When Tl2InVBr6 (P-1) is calculated with r2SCAN+U+rVV10 shifted to the HSE06 gap, the n(589 nm) at 49° from the b axis is 1.91, the refractive index at 589 nm for light polarized at 14° to a is 2.06 and the refractive index n for 589 nm light polarised at 46° to the c axis is 2.37.